crystal & system & method & remark & initial-state Ti 2p binding-energy shift (relative to the mean line inside the electrode) [eV] \\
\hline
Ta2O5 (amorphous) contacted on both sides by TiN(001) & model's only Ti atom bonded to five N in the electrode in a stack & PBEsol on r²SCAN geometries & atoms' shifts narrowly missed their lab check; one small model of the interface & 0.04 \\
o-Hf0.5Zr0.5O2 layer with TiN(111) contacts on both sides and a surplus of 5.6 O atoms per nm² & model's only Ti atom bonded to three N and two O in the electrode in a stack & PBEsol on r²SCAN geometries & atoms' shifts narrowly missed their lab check; one small model of the interface; the oxide has a head-to-head domain wall & -0.32 \\
HfO2 (amorphous) contacted on both sides by TiN(001) & model's only Ti atom bonded to five N in the electrode in a stack & PBEsol on r²SCAN geometries & atoms' shifts narrowly missed their lab check; one small model of the interface; the stack has a lower, rebuilt form & -0.22 \\